DFT results

Au_Ga in CuAu-type GaInAs2 (net spin 0 μB at charge 0 and 1 μB at charge -1) was studied in HISS (remark: the spin is unsure; this method missed its lab check), where its E(−/0) - E_VBM equals 0.35 eV and its E_CBM - E(−/0) equals 0.60 eV.

the reactant complex of the gas-phase addition W((CH3)3CN)2(N(CH3)2)2 + CH3OH → W((CH3)3CNH)((CH3)3CN)(N(CH3)2)2(CH3O) (singlet) was studied in PBE0-D3(BJ)//ωB97X-D3(BJ) (remark: not checked against measurements), where its H − H(separated reactants) at 298 K equals -27.4 kJ/mol.

Within r2SCAN ΔSCF, an In atom (neighbours O at 1.99, 2.06, 2.09, 2.22 and 2.52 Å; nearest metal Ga at 2.99 Å; 2.46 Å from the defect) at an O vacancy (charge +2; the missing O was bonded to 4 In; nearest metals In at 2.3 Å, In at 2.4 Å, In at 2.5 Å, In at 2.8 Å and In at 3.0 Å) in a-In-Ga-O (cation ratio In:Ga = 2:1) (remark: not checked against measurements; a learned potential made the glass; without the cell's charged background, about 0.2 eV higher per unit of positive charge) is found to have an In 3d BE shift vs. mean In BE of the defect-free film of 0.53 eV.

Within PBEsol ΔSCF on r2SCAN+rVV10 geometries, a C atom (in CO; bonded to O, and to 2 Si of the surface) of reacted CO (inserted into a surface Si-Si bond) on unpassivated Si(111) surface in the 2×2 adatom–rest-atom structure (coverage 0.65 per nm²) (remark: not checked against measurements; the real surface's full reconstruction is left out; other products may be lower; less sure, as electrons probably drifted into a level that the hole pulls down) is found to have a C 1s binding energy shift relative to C bonded to O in gas-phase CO of -5.93 eV.